DFT results

| formula | symmetry | case | theory | remark | ΔE_sub [eV] |
|---|---|---|---|---|---|
| AlSc4N5 | I4/m | O substituting for N (next to 2 Al and 4 Sc), 1 in 15 | MACE-MPA-0 (machine-learned potential) | - | -3.50 |
| RuAl₂ | P4/mmm, tetragonal | Ga_Al center, sublattice concentration 1/16 | DFT-PBEsol | doubtful | 0.21 |
| carborundum | Imm2, orthorhombic | In_Si center (site 2 of 3), sublattice concentration 1/15 | DFT-PBE | - | 2.24 |
| Cu2ZnGeTe4 | I-4 | Au substituting for Zn, 1 in 5 | DFT-PBEsol | doubtful | 0.77 |